Calculated properties

Si–N bond-breaking reaction between HF and Si(NH2)2(OH)-NHSiH3 (silicon nitride in the cluster approximation) under aqueous conditions, 6 added explicit waters, c(etchant) = 1 mol/L, along the associative path
functional: ωB97M-V/SMD//B3LYP-D4
remark: this method missed its lab check; in ωB97M-V/SMD it lies below a neighboring minimum, so is no barrier from that side
Gibbs energy of the sixth transition state relative to the separated reactants (H transfer, 25 °C): -37.4 kJ/mol